La2AsTe (No. 166), (10-10) surface plane, film 11.4 angstroms in thickness; PET-OMAD-S (machine-learned potential); surface energy per unit area 0.9 J m-2
Au7In6Sb2 (No. 164), (0001) surface plane, film 18.7 angstroms in thickness; SOGGA (remark: doubtful: it includes the strain energy of another functional's geometry); surface energy per unit area 0.5 J m-2
Zr3In2Al (No. 123), (110) surface plane, film 8.7 angstroms in thickness; r²SCAN+SOC (remark: doubtful: it includes the strain energy of another functional's geometry); surface energy per unit area 1.4 J m-2
Cd3S2Te (No. 186), (10-10) surface plane, film 7.4 angstroms in thickness; r²SCAN-L (remark: doubtful: it includes the strain energy of another functional's geometry); surface energy per unit area 0.3 J m-2
PbO2 (lead dioxide) (No. 87), (100) surface plane, film 11.2 angstroms in thickness; DFT (PBEsol); surface energy per unit area 0.5 J m-2
Cd3Zn3S4Se2 (C2), (100) surface, 6.0 Å film; Stillinger-Weber (force field); surface energy per unit area 0.9 J m-2
NiIn2 (No. 70), (010) surface plane, film 11.7 angstroms in thickness; r²SCAN+rVV10; surface energy per unit area 1.0 J m-2
LaCN2F (No. 11), (110) surface plane, film 6.3 angstroms in thickness; rev-vdW-DF2 (remark: doubtful: it includes the strain energy of another functional's geometry); surface energy per unit area 0.7 J m-2
Bi2InO4F (No. 12), (010) surface plane, film 8.5 angstroms in thickness; vdW-DF-cx (remark: doubtful: it includes the strain energy of another functional's geometry); surface energy per unit area 1.4 J m-2
Ni3Ge2 (R-3m), (0001) surface, 6.1 Å film; vdW-DF-cx (remark: doubtful: it includes the strain energy of another functional's geometry); surface energy per unit area 1.7 J m-2
Mg2Cd3S3Se2 (R3m), (11-20) surface, 8.3 Å film; BEEF-vdW (remark: doubtful: it includes the strain energy of another functional's geometry); surface energy per unit area 0.4 J m-2
HfTi2Se (No. 63), (110) surface plane, film 9.9 angstroms in thickness; rev-vdW-DF2 (remark: doubtful: it includes the strain energy of another functional's geometry); surface energy per unit area 2.1 J m-2
ordered CdS0.25Se0.75 (No. 12), (010) surface plane, film 7.9 angstroms in thickness; DFT (PBEsol); surface energy per unit area 0.5 J m-2
Zr3ZnO (No. 63), (110) surface plane, film 9.7 angstroms in thickness; SevenNet-0 (machine-learned potential); surface energy per unit area 1.0 J m-2
ZrPd2Cu (I4/mmm), (100) surface, 5.9 Å film; PET-MAD-S 1.6 (machine-learned potential); surface energy per unit area 2.0 J m-2
K2CuNbSe4 (No. 70), (010) surface plane, film 13.4 angstroms in thickness; DFT (PBEsol); surface energy per unit area 0.2 J m-2
ordered Hf0.5Zr0.5B2 (No. 191), (11-20) surface plane, film 7.9 angstroms in thickness; r²SCAN+SOC (remark: doubtful: it includes the strain energy of another functional's geometry); surface energy per unit area 3.6 J m-2
Pd2NiSn4 (No. 166), (11-20) surface plane, film 10.5 angstroms in thickness; DFT (PBEsol); surface energy per unit area 1.0 J m-2
pyroxene SrCoGe2O6, (001) surface plane, film 10.5 angstroms in thickness; r2SCAN meta-GGA; surface energy per unit area 1.0 J m-2
Hf4SbAs2P (No. 187), (11-20) surface plane, film 3.8 angstroms in thickness; DFT (PBEsol); surface energy per unit area 1.2 J m-2
LaZr2Sn (Cmcm), (001) surface, 8.8 Å film; DFT-LDA (remark: doubtful: it includes the strain energy of another functional's geometry); surface energy per unit area 1.5 J m-2
BaAgBiS3 (No. 11), (100) surface plane, film 8.2 angstroms in thickness; rev-vdW-DF2 (remark: doubtful: it includes the strain energy of another functional's geometry); surface energy per unit area 0.6 J m-2
BaZnO2 (barium zincate) (No. 33), (100) surface plane, film 12.6 angstroms in thickness; PET-OMAD-S (machine-learned potential); surface energy per unit area 0.5 J m-2
CsCaMnCl6 (No. 5), (100) surface plane, film 3.5 angstroms in thickness; PET-OMat-S (machine-learned potential); surface energy per unit area 0.1 J m-2